Computed values

Compound  Space group  System  Functional  Remark  Result
beta-Si3N4  P63/m  C on Si's site next to a vacancy of N, on the N site with 3 Si neighbours at a mean 1.74 Å, net spin 0 μB at charge -1 and 1 μB at charge -2, in a metastable form at charge -2  HISS  such values missed their lab check  emission bandwidth at 0 K for hole capture by a center of charge -2 0.61 eV
monoclinic hafnia  -  Y_Hf–Hᵢ complex, N↑ − N↓ equivalent to 1 μB at q = -1 and 0 μB at q = -2, higher-lying local minimum at q = -2  DFT (r2SCAN)  one charge is never the lowest (negative U); the pair isn't bound at some charges; one charge would lose its carrier to a band; the host also self-traps holes; such values missed their lab check  emission bandwidth at 0 K for hole capture by a center of charge -2 0.44 eV
monoclinic InGaZnO₄ (IGZO)  P2/m, No. 10  W_In–Zn_Ga complex, cations ordered, In site, first shell of 6 O with mean distance 2.19 Å, m_tot = 0 μB at q = +2 and 1 μB at q = +1  DD-r2SCAN  such values missed their lab check  emission bandwidth at 0 K for hole capture by a center of charge +1 0.37 eV
HfZrO₄ (HZO)  Pc, No. 7  Fe_Hf, μ_tot(q = -1) = 5 μB, μ_tot(q = -2) = 4 μB  DFT (r2SCAN)  such values missed their lab check  luminescence band width at 0 K for capture of an electron by the defect with charge -1 0.51 eV
wurtzite aluminum nitride  P6₃mc, No. 186  Sb_N, μ_tot(q = +2) = 2 μB, μ_tot(q = +1) = 1 μB  hybrid DFT (HSE06)  the spin is unsure; such values missed their lab check  luminescence band width at 0 K for capture of an electron by the defect with charge +2 0.50 eV; emission bandwidth at 0 K for hole capture by a center of charge +1 0.48 eV
4H-silicon carbide  -  Cl_C–Fᵢ complex, C(h) site, total magnetization 0 μ_B (q = 0) and 1 μ_B (q = -1), metastable structure at q = 0  DFT (r2SCAN)  a lower electronic state was found; such values missed their lab check  emission bandwidth at 0 K for hole capture by a center of charge -1 0.34 eV